## Cd3 Pb1 Se4 (space group I-42m)
SOGGA results
enthalpy of formation: -0.42 eV/atom